Computed values

RbBe2F5 (C2, monoclinic), +4.5% [010]/[100] shear strain by PBEsol0 -> computed band gap 10.29 eV
TiNiB4 (Cmmm, orthorhombic) by HSE06 hybrid DFT -> computed band gap 0.00 eV
CsMgAuSeS (C2/m) by HSE06 hybrid DFT (remark: doubtful: it includes the strain energy of another functional's geometry) -> alloy formation enthalpy from the Cmme parent compounds CsMgAuS2 and CsMgAuSe2 2.092 meV/atom
Ru3As7P5 (P1), +2% uniaxial strain along [010] by PBE0 -> computed band gap 2.01 eV
Ge3Sn3C2 (Cm, monoclinic) by AM05 (remark: doubtful: it includes the strain energy of another functional's geometry) -> E_f 0.59 eV atom⁻¹
MgSn2S3 (Immm) by SCAN+rVV10 -> cell volume per atom 22.3 Å³/atom
AuBiO2 (C2/m, monoclinic) by HSE06 hybrid DFT -> computed band gap 2.09 eV
w-AlN, (11-20) biaxial strain, ε_∥ = -2.4%, ε_⊥ = 0 by vdW-DF2 -> computed E_g^dir 4.616 eV; vs measured: unstrained AlN (wurtzite, P63mc): band gap 6.3 eV (298 K)
HfGe2N4 (I-42d, tetragonal) by PET-MAD-S 1.6 (machine-learned potential) (remark: doubtful: the cell and its end members may not have kept one structure) -> alloy formation enthalpy from the I-43d parent compounds Hf3N4 and Ge3N4 57.04 meV/atom
SrCdO2 (P4/mmm) by MS-B86bl (remark: doubtful: the gap is so narrow that the bands may be crossed or inverted) -> computed E_g^dir 0.451 eV
Mg2Zn3O5 (Cm) by r2SCAN0 -> computed E_g^dir 4.403 eV; vs measured: Zn0.6Mg0.4O (alloy, wurtzite, P63mc): optical gap 4.35 eV (film, 298 K, direct-gap plot, excitonic edge, barrier layer, optical transmittance)
AgCNS (C2/c, monoclinic), +1.5% [010]/[100] shear strain by HSE06 hybrid DFT -> computed E_g^dir 3.927 eV, ΔE vs. the undeformed cell 0.139 meV/atom, shear stress component 0.156 GPa